DFT results

## SrMg2PtAu [I4mm], (103) surface, outermost layer Mg, subsurface Au
r2SCAN meta-GGA results
work function φ: 3.3 eV

## stannite Cu2BeSnS4, Cu-on-Be antisite, in the growth environment that most promotes this defect
r²SCAN with HSE06 band edges results
energy of defect formation with the Fermi level at the gap centre: 0.00 eV

## Zn2GeSiP4 [I-4], Al on Ge's site
r²SCAN with HSE06 band edges results
(0/-) charge transition level above the VBM: 0.04 eV
(0/-) charge transition level below the CBM: 1.85 eV

## InGeTe2 [R-3m], (0001) surface, ending in half a plane of Ge over Te
r²SCAN+rVV10 results
work function φ: 4.5 eV

## HgCdS2 [Pmn2_1], substitutional In on the Cd site
DD-RSH-CAM results
(+/0) charge transition level above the VBM: 1.60 eV
(+/0) charge transition level below the CBM: 0.00 eV

## NaLa6OsI12 [R-3], (11-20) surface, outermost layer I, subsurface I
r²SCAN+rVV10 results
average surface stress (fxx + fyy)/2 (positive in tension): 0.0 N/m

## chalcopyrite MgGeSb2, substitutional O on the Sb site, in the growth environment that most promotes this defect
r²SCAN+rVV10 with HSE06 band edges results
defect formation energy at the valence band maximum (q = +1): 2.83 eV
defect formation energy at the valence band maximum (q = 0): 2.97 eV
defect formation energy at the valence band maximum (q = -1): 3.19 eV

## CrB-type HfAl [Cmcm], (001) surface, outermost layer HfAl, subsurface HfAl
r2SCAN meta-GGA results
work function φ: 3.9 eV

## orthorhombic Mo9Se11, (110) surface, outermost layer Se (out of MoSe3), subsurface Se, 2 Mo, MoSe2 (out of MoSe3) and Mo
r2SCAN meta-GGA results
E_surf: 0.4 J/m^2

## AgRu(SO4)2 [C2/m], (001) surface, ending in half a plane of Ag over O
r2SCAN meta-GGA results
E_surf: 0.4 J/m^2

## Mg0.511Pb0.489Se [Fm-3m], random alloy
r²SCAN+rVV10 results
formation energy: -1.0 eV atom⁻¹

## Sr3Sc2O6 [I4/mmm], interstitial H
r²SCAN with HSE06 band edges results
(+/-) charge transition level above the VBM: 2.26 eV
(+/-) charge transition level below the CBM: 1.79 eV